Simulation summary

Within DFT (r2SCAN), Ba$_3$Ir$_2$O$_9$ (R$\bar{3}$c, rhombohedral) is found to have a modulus of rigidity (G) of 32 GPa and a Young's modulus E of 85 GPa.
Within DFT (r2SCAN), Ga$_2$Ti$_5$N$_3$ (R$\bar{3}$m, rhombohedral) is found to have a modulus of rigidity (G) of 123 GPa and a Young's modulus E of 301 GPa.